DFT results

r²SCAN predicts that HfTa2NiSi4 in Pmm2 (at 3 GPa) has a DOS near E<sub>F</sub> (about ±0.2 eV) of 0.324 states/eV per atom.